Task: estimate the r2SCAN result for an O atom (bonded to 1 Ga and 2 Zn; 3.16 Å from the defect) at an O vacancy (charge +2; the missing O was bonded to 1 In, 1 Ga and 1 Zn; nearest metals In at 1.7 Å, Zn at 2.1 Å, Zn at 3.0 Å, Ga at 3.1 Å and Ga at 3.4 Å) in InGaZnO4 in the amorphous phase (remark: not checked against measurements; a learned potential made the glass; includes a lasting rearrangement of the glass; without the cell's charged background, about 0.2 eV higher per unit of positive charge; with the core hole its sign may differ).
Answer: initial-state oxygen 1s core-electron binding energy minus its mean value in the film without defects -0.29 eV and O 1s binding energy shift without final-state effects, relative to the same atom in the absence of the defect 0.16 eV